We ran optB88-vdW//r²SCAN+rVV10 on the reaction Ru(tmm)(CO)3 → Ru(CO)3* + tmm* (Ru(tmm)(CO)3 = tricarbonyl(trimethylenemethane)ruthenium) at a full inhibitor layer of 1,3-diisopropylimidazol-2-ylidene (bound by IiPr → IiPr*; 1.3 per nm²) on bare Cu(111) surface (1.48 nm² periodic slab model) (remark: not checked against measurements; from a constrained structure, not a true saddle; the top may be a constrained point on the way into the layer) and found that its TS energy relative to separated reactants is 0.82 eV and its inhibitor-induced shift in transition-state energy (inhibited minus uninhibited surface, each at its best site) is 0.92 eV.
We ran rev-vdW-DF2//r²SCAN+rVV10 on the reaction Zr(NMe2)4 → C8H23N4Zr* + H* (by C-H scission; Zr(NMe2)4 = tetrakis(dimethylamido)zirconium) at a full inhibitor layer of aniline (bound by aniline → C6H6N* + ½ H2; 2.7 per nm²), less one molecule per cell, on bare W(110) (1.48 nm² cell) (remark: not checked against measurements; its electronic state is in doubt) and found that its activation barrier from the adsorbed state is 0.64 eV.
When the reaction Ru(acac)3 → Ru(acac)2* + acac* (Ru(acac)3 = tris(acetylacetonato)ruthenium) at a full inhibitor layer of acetic acid (bound by AcOH → C2H3O2* + ½ H2; 7.6 per nm²), less one molecule per cell, on bare Ru(0001) surface (1.57 nm² periodic slab model) is calculated with rev-vdW-DF2//r²SCAN+rVV10 (remark: not checked against measurements; a surface atom is drawn up, over an unknown barrier; from a constrained structure, not a true saddle), the TS energy relative to separated reactants is 5.76 eV, the activation barrier from the adsorbed state is 6.70 eV and the inhibitor-induced shift in transition-state energy (inhibited minus uninhibited surface, each at its best site) is 8.89 eV.
We ran optB88-vdW//r²SCAN+rVV10 on the reaction [C3H5O]* + Ru(tmm)(CO)3 → [C3H5O]Ru(tmm)(CO)2* + CO (Ru(tmm)(CO)3 = tricarbonyl(trimethylenemethane)ruthenium) at a full inhibitor layer of acetone (bound by acetone → C3H5O* + ½ H2; 3.4 per nm²), less one molecule per cell, on bare (100) face of TiN (1.78 nm² periodic slab model) (remark: not checked against measurements) and found that its TS energy relative to separated reactants is 0.40 eV, its activation barrier from the adsorbed state is 1.35 eV, its reaction energy from the separated reactants to the adsorbed products is 0.01 eV and its overall reaction energy, separated reactants to separated products is 0.33 eV.
We ran transition-state theory on ωB97M-V//r²SCAN+rVV10 on HfCl4 adsorbed on a full inhibitor layer of pinacolborane (bound by HBpin + H* → BC6H12O2* + H2; 3.3 per nm²) on amorphous HfO₂ with 6.7 OH/nm² (1.19 nm² slab cell, gas phase at 10 Pa) (remark: not checked against measurements; one patch of a glass that a learned potential made; with estimated vibrations) and found that its log10 θ_mol,eq (fractional, non-reactive) at 250 °C is -8.6.
When the reaction O-H* + Ru(acac)2(CO)2 → O-Ru(acac)(CO)2* + Hacac (Ru(acac)2(CO)2 = bis(acetylacetonato)dicarbonylruthenium) at a full inhibitor layer of (dimethylamino)trimethylsilane (bound by SiMe3(NMe2) + H* → SiC3H9* + C2H7N; 2.8 per nm²), less one molecule per cell, on amorphous SiO₂ with 4.1 OH/nm² (1.45 nm² slab cell, gas phase at 10 Pa) is calculated with transition-state theory on ωB97M-V//r²SCAN+rVV10 (remark: not checked against measurements; crowded by its periodic images; from a constrained structure, not a true saddle; one patch of a glass that a learned potential made; the slab has a lower form; the top may be a constrained point on the way into the layer; with estimated vibrations), the base-10 logarithm of the per-site net rate in s⁻¹ at 150 °C, assuming no competing reactions is -6.8, the base-10 logarithm of the per-site net rate in s⁻¹ at 250 °C, assuming no competing reactions is -5.2 and the base-10 logarithm of the per-site net rate in s⁻¹ at 350 °C, assuming no competing reactions is -4.3.
We ran HSE06-D3(BJ)//r²SCAN+rVV10 on the reaction HfCl4 → HfCl3* + Cl* at a full inhibitor layer of (dimethylamino)trimethylsilane (bound by SiMe3(NMe2) + H* → SiC3H9* + C2H7N; 2.8 per nm²) on OH-terminated wurtzite ZnO(0001) with a bridging hydroxyl density of 5.6 nm⁻² (1.44 nm² periodic slab model) (remark: not checked against measurements; the polar slab has an unscreened field) and found that its TS energy relative to separated reactants is 0.58 eV and its activation barrier from the adsorbed state is 1.01 eV.
We ran transition-state theory on ωB97M-V//r²SCAN+rVV10 on H2 adsorbed on a full inhibitor layer of butylphosphonic acid (bound by BuPO3H2 + H* → PC4H10O3* + H2; 5.1 per nm²) on H/Si(100)-(2×1) at one H per dimer atom (1.18 nm² periodic slab model) (remark: r2SCAN+rVV10 missed its lab check on layers' densities and losses) and found that its log10 of the rate coefficient for molecular desorption in s⁻¹ at 150 °C is 12.2, its log10 of the rate coefficient for molecular desorption in s⁻¹ at 250 °C is 12.2, its log10 of the rate coefficient for molecular desorption in s⁻¹ at 350 °C is 12.1 and its log10 of the rate coefficient for molecular desorption in s⁻¹ at 450 °C is 12.1.